Simulation summary

NaLi$_{3}$Ta$_{2}$Nb$_{2}$O$_{12}$ (space group Cm, no. 8) by WC (remark: doubtful: it includes the strain energy of another functional's geometry) -> mixing energy relative to Li$_{2}$TaNbO$_{6}$ and Na$_{2}$TaNbO$_{6}$ in the Amm2 structure 4.557 meV/atom